GaInS2Te(010) surface (space group Imm2), 15.0 Å thick; DFT (PBEsol); E_surf 0.40 J m⁻²
PdCoGeSi(110) surface (space group P4mm), 9.3 Å thick; MACE-MPA-0 (machine-learned potential); E_surf 0.71 J m⁻²
Sn2GeSi (space group R3m), (11-20) surface, 8.5 Å film, hydrogen-capped; DFT (r2SCAN); ionization energy 4.65 eV
HZO (HfZrO4) (space group I-4m2); DFT (PBEsol); a 3.993 Å; c-axis lattice parameter 10.58 Å
CaLi2GeSO3 (space group Cm), Sb replacing Ge (SbGe), substituted fraction x = 1/4; PBEsol+D3(BJ); cell spin magnetic moment 1 μ_B; maximum atom-resolved spin moment 0.173 μ_B
TaZrS4 (space group P2/m), 2D form, number of layers: 1; PBE+D3(BJ); work function φ 5.23 eV
Ge2ScBiSb2Te8 (space group R3m); PET-OMat-S (machine-learned potential) (remark: doubtful: it includes the strain energy of another functional's geometry); alloy formation enthalpy from the R3m parent compounds GeBiSbTe4 and GeScSbTe4 4.909 meV/atom
rutile hafnia(001) surface, 8.0 Å thick; DFT (PBEsol); mean nearest-neighbour distance 1.987 Å; extent of the slab's atomic coordinates along the surface normal 6.354 Å; shortest interatomic distance 1.935 Å
Ga3Sb2P(010) surface (space group Imm2), 18.7 Å thick; r2SCAN+D3(BJ); E_surf 0.70 J m⁻²
WTiO5(100) surface (space group Pmn21), 9.5 Å thick; revPBE; ionization energy 6.21 eV
Al2GaIn3P6 (space group P1); hybrid DFT (HSE06) (remark: doubtful: it includes the strain energy of another functional's geometry); alloy formation enthalpy from the Imm2 parent compounds Ga2AlP3 and In2AlP3 7.085 meV/atom
Ti3Sr2BaO9 (space group P-3m1), vanadium replacing Ti (site 1 of 2), substituted fraction x = 1/9; DFT (LDA); cell spin magnetic moment 0.999 μ_B; maximum atom-resolved spin moment 0.595 μ_B
Al2CoRh (space group P4/mmm); DFT (PBE); density of states N(E) averaged over approximately E_F ± 0.4 eV 0.387 states/eV per atom
SnZrS2Se2 (space group P2/m), 2D form, thickness of 3 layers; r2SCAN+rVV10; work function φ 6.37 eV
SnPS3 (space group R-3), 2D form, number of layers: 1; PBE+D2 (remark: doubtful: it includes the strain energy of another functional's geometry); formation energy per atom -0.36 eV atom⁻¹
ZnCdSiGeO6 (space group R3); MACE-MPA-0 (machine-learned potential); incompressibility 187 GPa
As2SeS2, 2D form; PET-OMat-S+D3(BJ) (machine-learned potential) (remark: doubtful: it relaxed to a cell whose proportions differ from the given one's by over 8%); formation energy per atom -0.05 eV atom⁻¹
Pt2GeSi (space group Pmma); DFT (PBEsol); density of states N(E) averaged over approximately E_F ± 0.2 eV 0.169 states/eV per atom
SnSiC2 (space group P63mc); HSE06@PBE; calculated max. energy gap near E_F 2.442 eV; calculated energy gap between occupied and unoccupied states 2.442 eV
Te5Se3 (space group I4/mmm); PET-OMat-S (machine-learned potential); volume per atom 28.9 Å^3/atom
TiZrN2 (space group P4/mmm), neutral Zr-on-Ti antisite (ZrTi), biaxial ε_∥ = +1.5% on (001), 32 atoms/cell; DFT (PBEsol); density of states N(E) averaged over approximately E_F ± 0.4 eV 0.393 states/eV per atom
LaAl2Ge2 (space group P-3m1); DFT (r2SCAN) (remark: doubtful: it includes the strain energy of another functional's geometry); formation energy per atom -0.54 eV atom⁻¹
NbTaN2(11-20) surface (space group P-6m2), 7.4 Å thick; r2SCAN+SOC (remark: doubtful: it includes the strain energy of another functional's geometry); E_surf 2.80 J m⁻²
Ga2In2K(100) surface (space group I4/mmm), 4.6 Å thick; DFT (PBEsol) (remark: doubtful); density of states N(E) averaged over approximately E_F ± 0.2 eV 0.515 states/eV per atom
GeSi2N4 (space group Imma), C replacing N (CN) (next to 1 Ge and 3 Si), substituted fraction x = 1/16; hybrid DFT (HSE06); calculated max. energy gap near E_F 1.006 eV; calculated energy gap between occupied and unoccupied states 0.810 eV; cell spin magnetic moment 1 μ_B; maximum atom-resolved spin moment 0.319 μ_B
AlBNP (space group R3m), neutral interstitial P (P_i), 28-atom simulation cell, with respect to the elemental phases; PBE+D3(BJ); formation energy 5.26 eV
L12 PdNi3; DFT (PBEsol); volume per atom 11.5 Å^3/atom
manganese phosphide (MnP) (space group Pnma), (100) face, 7.8 Å thick; SevenNet-0 (machine-learned potential); E_surf 1.97 J m⁻²
Zn2CdMgS4(11-20) surface (space group P3m1), 7.8 Å thick; DFT (PBEsol); calculated minimum direct energy gap 2.433 eV
GeSiO4 (space group Pc), (010) surface, 15.3 Å film; PBE+D3; E_surf 1.79 J m⁻²
Nb4C2PS (space group P-6m2), neutral S vacancy (VS), biaxial ε_∥ = +2.4% on (0001), 32 atoms/cell; DFT (LDA); density of states N(E) averaged over approximately E_F ± 0.4 eV 0.405 states/eV per atom
GaIn3Te2Se2 (space group Cm); PET-OMat-S+D3(BJ) (machine-learned potential) (remark: without LO-TO splitting); ω_max(Γ) 237 1/cm